First-principles data

La2N2Te (space group C2/c) by hybrid DFT (HSE06) => calculated least direct gap 1.38 eV, calculated band gap with spin-orbit coupling 1.27 eV, calculated least direct gap with spin-orbit coupling 1.37 eV
Pb2HgCl4 (space group C2/m) by hybrid DFT (HSE06) => calculated least direct gap 2.32 eV, calculated band gap with spin-orbit coupling 2.02 eV, calculated least direct gap with spin-orbit coupling 2.02 eV
SnO2Se2Cl8 (space group C2/c) by hybrid DFT (HSE06) => calculated least direct gap 4.16 eV, calculated band gap with spin-orbit coupling 4.02 eV, calculated least direct gap with spin-orbit coupling 4.14 eV
MgAs2O6 (space group P6_3/mcm) by hybrid DFT (HSE06) => calculated least direct gap 5.45 eV, calculated band gap with spin-orbit coupling 5.14 eV
K3Bi2ScTe6 (space group C2/m) by r2SCAN+rVV10 => calculated least direct gap 1.99 eV, calculated band gap with spin-orbit coupling 1.20 eV
BaAm(PO4)2 (space group C2/c) by hybrid DFT (HSE06) => calculated least direct gap 2.10 eV
half-Heusler ScNiBi (space group F-43m) by hybrid DFT (HSE06) => calculated least direct gap 1.30 eV, calculated band gap with spin-orbit coupling 0.19 eV, calculated least direct gap with spin-orbit coupling 0.95 eV
RbKOsCl6 (space group P312) by r2SCAN+rVV10 => calculated least direct gap 0.51 eV, calculated band gap with spin-orbit coupling 0.51 eV
Rb2LiRh3F12 (space group R-3m) by hybrid DFT (HSE06) => calculated least direct gap 3.58 eV, calculated band gap with spin-orbit coupling 3.42 eV, calculated least direct gap with spin-orbit coupling 3.42 eV
K2AuAs (space group Cmcm) by hybrid DFT (HSE06) => calculated least direct gap 1.58 eV, calculated band gap with spin-orbit coupling 1.44 eV, calculated least direct gap with spin-orbit coupling 1.48 eV
Cs3Tb2YTe6 (space group C2/m) by hybrid DFT (HSE06) (remark: 4f levels left out) => calculated least direct gap 2.54 eV, calculated band gap with spin-orbit coupling 1.60 eV, calculated least direct gap with spin-orbit coupling 2.41 eV
CsKSiOS2 (space group P-1) by hybrid DFT (HSE06) => calculated least direct gap 4.74 eV, calculated band gap with spin-orbit coupling 4.51 eV
C4H11Br2N (space group Pnma) by r2SCAN+rVV10 => calculated least direct gap 4.59 eV
La3TiO4Cl5 (space group Pnma) by hybrid DFT (HSE06) => calculated least direct gap 5.13 eV, calculated band gap with spin-orbit coupling 5.11 eV
Fr2KTlCl6 (space group Fm-3m) by hybrid DFT (HSE06) => calculated least direct gap 3.77 eV, calculated band gap with spin-orbit coupling 3.70 eV, calculated least direct gap with spin-orbit coupling 3.76 eV
Cu3Mg3(AsO4)4 (space group P2_1/c) by hybrid DFT (HSE06) => calculated least direct gap 3.81 eV